| Compound | Symmetry | Method | Average volume per atom [Å³ per atom] |
|---|---|---|---|
| Pb3SnS4 | Cmmm | DFT-PBE | 27 |